DFT results

According to ωB97M-V//ωB97X-D3(BJ), the gas-phase dissociative ionization e⁻ + SiF3(OEt) → SiF3 + OEt⁺ (rearranged) + 2 e⁻ (remark: not checked against measurements) has a minimum energy thermochemically required for the reaction at 0 K of 11.66 eV.